Simulation summary

When ordered Sn<sub>0.25</sub>Ge<sub>0.75</sub>C (Cm, no. 8) is calculated with HSE06 hybrid DFT (remark: doubtful: it includes the strain energy of another functional's geometry), the enthalpy of mixing ΔH<sub>mix</sub> from the Cmmm end members GeC and SnC is 32.73 meV atom⁻¹.